Computed values

[HSE06] Fe2 In4 Lu1 Y1 (Amm2, #38): theoretical E_gap = 0.00 eV
[r2SCAN] gamma-TiAl, [110]–[001] shear strain: +1.5%: D(E) averaged from about 0.2 eV below to about 0.2 eV above EF = 0.793 states/eV per atom, Fermi-surface average of vF = 4.089 10⁵ m/s, E_strain = 1.409 meV/atom, shearing stress = 1.870 GPa
[rev-vdW-DF2] SrAt2 (P-3m1): theoretical lowest direct bandgap = 2.747 eV
[r2SCAN+rVV10] B4 Fe1 (Pnnm, #58), (001) in-plane biaxial strain of +3%, no out-of-plane cell relaxation: D(E) averaged from about 0.2 eV below to about 0.2 eV above EF = 0.383 states/eV per atom
[WC] Pd1 Ru3 Sc4 (I4/mmm, #139): D(E) averaged from about 0.4 eV below to about 0.4 eV above EF = 0.612 states/eV per atom
[MS2] F6 Na2 Te1 (P312, #149): volume = 14.8 Å3/atom
[HSE06] As2 Au1 Si4 (C2/m, #12), using the AuSi4P2 cell parameters: D(E) averaged from about 0.2 eV below to about 0.2 eV above EF = 0.224 states/eV per atom
[r2SCAN] Al2 Co1 Sn2 (C2/m, #12): volume = 18.9 Å3/atom